First-principles data

1. h-BN (space group P6_3/mmc), nitrogen-on-boron antisite defect next to a hydrogen interstitial, q = -2, S = 1/2, approximately C1 symmetry, experimental lattice: PBEsol on HSE06 geometries net spin on all the B atoms 0.07 electrons, net spin on all the H atoms 0.02 electrons, net spin on all the N atoms 0.90 electrons
2. C (space group Fd-3m), substitutional boron next to substitutional nitrogen, q = -1, S = 1/2, approximate Cs symmetry: DD-PBE0 on HSE06 geometries net spin on all the B atoms 0.00 electrons, net spin on all the C atoms 0.79 electrons, net spin on all the N atoms 0.21 electrons
3. wurtzite GaN (space group P6_3mc), boron atom occupying a gallium lattice site next to a fluorine atom occupying a nitrogen lattice site, charge state +1, total spin 1/2, approximate point group C1: r2SCAN on HSE06 geometries (remark: this charge is never the stable one) net spin on all the B atoms 0.00 electrons, net spin on all the F atoms 0.12 electrons, net spin on all the Ga atoms 0.50 electrons, net spin on all the N atoms 0.38 electrons
4. rock-salt MgO, boron atom occupying a magnesium lattice site next to a hydrogen interstitial, q = +1, S = 1/2, approximate Cs symmetry: r2SCAN on HSE06 geometries (remark: this charge is never the stable one) net spin on all the B atoms 0.33 electrons, net spin on all the H atoms 0.26 electrons, net spin on all the Mg atoms 0.03 electrons, net spin on all the O atoms 0.37 electrons
5. 4H-SiC (space group P6_3mc), boron atom occupying a silicon lattice site next to a carbon-on-silicon antisite defect, 4H structure, complex on a Si k-site and a second Si k-site, net charge 0, spin state S = 1/2, approximate point group C1: r2SCAN on HSE06 geometries net spin on all the B atoms 0.02 electrons, net spin on all the C atoms 0.93 electrons, net spin on all the Si atoms 0.06 electrons